Calculated properties

compound, space group, system, functional, net unpaired spin on all carbon atoms combined [electrons], net unpaired spin on all silicon atoms combined [electrons]
4H-SiC, P63mc, "vacancy of Si, 4H polytype, charge -3, spin 1/2, on the quasi-cubic site of Si, about Cs symmetry", r2SCAN on HSE06 geometries, 0.97, 0.03